Calculated properties

r2SCAN meta-GGA run on a-InGaZnO (In:Ga:Zn = 3:1:2), O atom (bonded to 3 In and 1 Ga; 2.75 Å from the defect) at an O vacancy (charge 0; the missing O was bonded to 3 In; nearest metals In at 1.8 Å, In at 1.8 Å, In at 2.1 Å, Ga at 3.6 Å and Zn at 3.7 Å) (remark: such values missed their lab check; a learned potential made the glass) finished: ¹⁷O quadrupolar coupling constant C_Q = -2.82 MHz, quadrupole asymmetry parameter η = 0.73
rev-vdW-DF2 run on Zr(NEtMe)4 adsorbed on Ru(0001), with a quarter layer of O in hcp hollows (2×2), coverage 0.57 per nm², intact (remark: not checked against measurements) finished: binding energy to the surface (negative if bound) = -2.34 eV
transition-state theory on HSE06-D3(BJ)//r2SCAN+rVV10 run on amorphous InGaZnO4 with 6.9 OH per nm², reaction HfCl4 → HfCl3* + Cl* at a full inhibitor layer of aniline (bound by aniline + OH* → C6H6N* + H2O; 4.3 per nm²), less one molecule per cell,, 1.16 nm² cell, gas at 10 Pa (remark: not checked against measurements; from a constrained structure, not a true saddle; one patch of a glass that a learned potential made; the product can fall back, so it assumes a further step that takes 1 s; the slab has a lower form; with estimated vibrations) finished: log₁₀ of the net reaction rate per surface site (s⁻¹) at 150 °C, side reactions ignored = -1.1, log₁₀ of the net reaction rate per surface site (s⁻¹) at 250 °C, side reactions ignored = -2.2, log₁₀ of the net reaction rate per surface site (s⁻¹) at 350 °C, side reactions ignored = -4.1
PBEsol ΔSCF on r2SCAN geometries run on zinc-blende gallium monoarsenide, H interstitial next to a substitutional O impurity at the As site (H_i–O_As), charge +2, atom: As with 4 Ga at 2.40 to 2.51 Å, 3.0 Å from the defect (remark: such values missed their lab check; one k-point can split like atoms by about 0.3 eV) finished: As 3d BE shift vs. pristine crystal = 0.58 eV
rev-vdW-DF2 run on dissociation of adsorbed CH3CH2C into adsorbed CH3CHC and H on Mo(110) (remark: this method missed its lab check) finished: activation energy from the adsorbed reactant = 0.40 eV
r2SCAN on r2SCAN+rVV10 geometries run on glassy Al2SiO5, one H2O molecule, at one cell's bottleneck, in a ring of 6 Al, 3 Si and 9 O atoms, centred 1.45 Å from the nearest atom of the undisturbed glass, closest contact H to O 1.65 Å (remark: not checked against measurements; a learned potential made the glass; bonds of the glass change; for the intact gas, which may also react with the glass; one of the path's saddles is unconfirmed, so the barrier may be too low; a lower path may be missing) finished: ETS − E_gas for permeation (TS: highest point of the easiest path through the glass, gas: free-gas reference state) = 1.05 eV, diffusion barrier (highest point on the lowest-barrier path through the glass, relative to the lowest-energy site) = 2.05 eV
r2SCAN meta-GGA run on aluminum at the coincidence-lattice interface of rhodium (111) with the titanium-terminated (111) face of TiN, substituting on the most compressed Rh site, one solute atom per 1.00 nm², matched at 16:13 surface cells, rotated by 13.9°, TiN strained by -0.4% and -0.4% (remark: not checked against measurements; an idealized interface, with no sites tried inside the TiN) finished: segregation energy from substitutional solution in bulk rhodium (negative when the solute is bound) = 0.12 eV
HSE06 hybrid DFT run on Se on Sn's site in free-standing monolayer SnSe (puckered) (remark: the same atoms are lower as another defect; a carrier spreads over the cell; such sites, shapes and spins missed their lab check) finished: net spin magnetic moment (q = -1) = 1 μ_B
LC-ωPBE-D3(BJ)/SMD//B3LYP-D4 run on Si–H bond-breaking step for Si(OSiH3)3-H + NH3 in aqueous solution (Si native oxide cluster model), 3 further explicit waters, etchant at 1 mol/L, associative path (remark: this method missed its lab check; the change with temperature is unreliable) finished: log10 k (Eyring, per bond, k in s⁻¹, 80 °C, 1 M etchant) = -8.2
r2SCAN meta-GGA run on Si (elemental silicon) (#227), ordered substitutional alloy with In occupying 1/16 of the Si sites, neutral Si15In cell of symmetry F-43m, in shear on (111) along [11-2], other stresses relaxed finished: interatomic distance of the most elongated Si-In neighbor pair at 0% applied shear strain = 2.508 Å, interatomic distance of the most elongated Si-In neighbor pair at 1.4% applied shear strain = 2.509 Å, interatomic distance of the most elongated Si-In neighbor pair at 3.5% applied shear strain = 2.512 Å, interatomic distance of the most elongated Si-In neighbor pair at 7% applied shear strain = 2.518 Å, interatomic distance of the most elongated Si-In neighbor pair at 10.5% applied shear strain = 2.525 Å, interatomic distance of the most elongated Si-In neighbor pair at 14% applied shear strain = 2.533 Å
ωB97M-V//ωB97X-D3(BJ) run on gas-phase ion-pair formation e⁻ + VMe2 → VMe⁺ + CH3⁻ + e⁻ (remark: not checked against measurements; a structure keeps a stray imaginary mode) finished: thermochemical onset at 0 K = 9.08 eV
B2GP-PLYP-D3(BJ)//ωB97X-D3(BJ) run on electron-attachment-induced fragmentation of vapor-phase NbBr3 into NbBr2⁻ and neutral Br (remark: not checked against measurements; a ground state's spin is unsure) finished: thermochemical onset at 0 K = 2.16 eV